Computed values

C3HSe (P-1, No. 2) | r2SCAN+D4 | E_f 0.26 eV/atom
LuCuS2 (P21/c, No. 14) | r2SCAN+rVV10 | E_f -1.54 eV/atom
NaInTe2 (Pna21, No. 33) | r2SCAN+rVV10 | E_f -0.70 eV/atom
ScZr2N (P63/mmc) | DFT-r2SCAN | E_f -0.96 eV/atom
Nb2O3I2Br2 (C2, No. 5) | r2SCAN+rVV10 | E_f -1.76 eV/atom
BaCd5 (P6/mmm, No. 191) | DFT-PBEsol | E_f -0.26 eV/atom
BaTiSi2O7 (P4bm, No. 100) | DFT-r2SCAN | E_f -3.22 eV/atom
Ba3ZrO5 (C2/c, No. 15) | DFT-r2SCAN | E_f -3.19 eV/atom
SrPtCd (Pnma, No. 62) | DFT-r2SCAN | E_f -0.75 eV/atom
La4As3 (I-43d) | r2SCAN+rVV10 | E_f -1.55 eV/atom
RbBiF6 (R-3) | DFT-r2SCAN | E_f -2.40 eV/atom
LiNi4Sn5 (P-6m2, No. 187) | DFT-r2SCAN | E_f -0.21 eV/atom
D4 silver antimony telluride | r2SCAN+rVV10 | E_f -0.10 eV/atom [observed: AgSbTe2 (Fm-3m): formation enthalpy -44.5 kJ/mol (298 K, EMF)]
CaAuSCl (Cmme) | r2SCAN+rVV10 | E_f -1.56 eV/atom
L12 TiIr3 (Pm-3m, No. 221) | DFT-r2SCAN | E_f -0.78 eV/atom
NaZnN (P4/nmm) | DFT-r2SCAN | E_f -0.05 eV/atom
KTa3O5F6 (P-62m, No. 189) | DFT-r2SCAN | E_f -3.29 eV/atom
Cs2PdI4 (P4/mmm, No. 123) | r2SCAN+rVV10 | E_f -1.11 eV/atom
TlCuTa2Se4 (R3m, No. 160) | DFT-r2SCAN | E_f -0.69 eV/atom
GaSn2Br5 (P-1, No. 2) | r2SCAN+rVV10 | E_f -0.74 eV/atom
Zr3MoC4 (C2/m, No. 12) | DFT-r2SCAN | E_f -0.73 eV/atom
Ca3YbS4 (Pm-3m, No. 221) | DFT-r2SCAN | E_f -2.45 eV/atom
antimony trifluoride (Ama2, No. 40) | rev-vdW-DF2 | E_f -2.39 eV/atom [observed: formation enthalpy -915.5 kJ/mol (orthorhombic, 298 K)]
strontium fluoroiodide (P4/nmm, No. 129) | r2SCAN+rVV10 | E_f -3.17 eV/atom
GaAcO3 (R-3c) | DFT-r2SCAN | E_f -2.96 eV/atom
Zr2ZnN (Cmcm) | DFT-r2SCAN | E_f -1.15 eV/atom
PbTiF6 (F-43m, No. 216) | DFT-r2SCAN | E_f -3.19 eV/atom
NaMg2InS4 (Cmmm, No. 65) | DFT-r2SCAN | E_f -1.36 eV/atom
Ir4ZnB3 (Pmmm, No. 47) | DFT-PBEsol | E_f -0.20 eV/atom
YNb3O6 (P-62m, No. 189) | DFT-r2SCAN | E_f -2.99 eV/atom
Cd3Si8C8 (P-3m1, No. 164) | DFT-r2SCAN | E_f -0.21 eV/atom
Li3NdSb2 (P-3m1, No. 164) | DFT-r2SCAN | E_f -1.00 eV/atom